First-principles data

With r2SCAN+U, we obtain for Ti2LiO4 [C2/m, #12] a net magnetic moment μ of 0.00 Bohr magnetons per atom.
Calculations on IrB [P-6m2, #187] with DFT-r2SCAN yield a volume of 10.8 Å³/atom.
With DFT-r2SCAN, we obtain for InVNbC [P-3m1, #164] a heat of formation of -0.46 eV atom⁻¹.
Calculations on BiTl2Na [P4/mmm, #123] with DFT-PBEsol yield a volume of 28.1 Å³/atom.
With DFT-r2SCAN, we obtain for spinel Fe2GeO4 a transport spin polarization for the optimal current direction of 0.0 %, a largest altermagnetic band splitting of 0.00 eV, a mean altermagnetic band splitting of 0.000 eV and an E(lowest non-altermagnetic order) − E(lowest altermagnetic order) of -36.9 meV per magnetic atom.
With r2SCAN+rVV10, we obtain for Ag2AcLaSb4 [Cm, #8] a volume of 27.4 Å³/atom.
With r2SCAN+rVV10, we obtain for Mn2BaGeTe [I4mm, #107] a calculated density of 5.79 g cm⁻³, an energy above the convex hull of competing phases of 237 meV per atom and a cohesive energy of 3.88 eV atom⁻¹.
With G0W0 with spin-orbit coupling, we obtain for Ba2BiSbO6 [R-3] a computed E_gap of 2.95 eV.
With DFT-r2SCAN, we obtain for NbMnSb [F-43m] a net magnetic moment μ of 0.33 Bohr magnetons per atom.
Experiment gives FeTe2 (Pnnm) a density of 8.067 g/cm³ (frohbergite, calculated from X-ray cell) and a cohesive energy of 3.02 eV per atom (atomization enthalpy at 298 K, from formation enthalpy). Calculations on orthorhombic FeTe2 with DFT-PBE yield a calculated density of 8.06 g cm⁻³, an energy above the convex hull of competing phases of -126 meV per atom and a cohesive energy of 3.42 eV atom⁻¹.
With r2SCAN+rVV10, we obtain for ZnCd3Pt [P2_13, #198] a top of the filled d band of -2.06 eV.
Calculations on BiTlP2S6 [P2_1, #4] with r2SCAN+rVV10 yield a ΔE_rxn for S(s) loss of 0.58 eV per S atom and a relative mass loss Δm/m0 for the first S removal step of 8.4 %.
Calculations on Ga2ZnMn4Ti [I4_1/amd, #141] with DFT-r2SCAN yield a heat of formation of -0.25 eV atom⁻¹.
With DFT-HSE06, we obtain for MgSrLi2P2 [P2/m, #10] a computed Eg (direct) of 1.82 eV.
Calculations on RbGeCl3 [R3c, #161] with r2SCAN+rVV10 yield a net magnetic moment μ of 0.00 Bohr magnetons per atom.
With r2SCAN+rVV10, we obtain for Fe3ICl5 [P31m] a volume of 23.4 Å³/atom.
With r2SCAN+rVV10, we obtain for TiHfF8 [C2/c, #15] a net magnetic moment μ of 0.00 Bohr magnetons per atom.
With DFT-r2SCAN, we obtain for Mn2Fe6S11 [C2] a net magnetic moment μ of 0.00 Bohr magnetons per atom.
Experimentally, Te2Cl (Pnma) has a density of 5.08 g/cm³ (single crystal, X-ray density, X-ray diffraction). With DFT-r2SCAN, we obtain for Te2Cl [C2/m] a calculated density of 4.68 g cm⁻³, an energy above the convex hull of competing phases of 33 meV per atom and a cohesive energy of 2.23 eV atom⁻¹.
Calculations on Be2NCl [I-42d, #122] with DFT-r2SCAN yield a heat of formation of -1.22 eV atom⁻¹.
Calculations on Cu2LaNaP2 [P6_3/mmc, #194] with DFT-r2SCAN yield a net magnetic moment μ of 0.00 Bohr magnetons per atom.
Calculations on Pt3Mo [Pmmn, #59] with DFT-r2SCAN yield a volume of 15.2 Å³/atom.
Calculations on In2Ag2GeSe6 [Cc, #9] with DD-RSH-CAM with spin-orbit coupling yield a computed bandgap difference (lowest direct − fundamental, DD-RSH-CAM) of 0.00 eV.
With G0W0 with the Bethe-Salpeter equation (from r2SCAN), we obtain for YRbO2 [R-3m, #166] (remark: estimated for the indirect exciton, with the direct one at 5.60 eV) a computed optical bandgap at the G0W0/BSE level of 5.42 eV.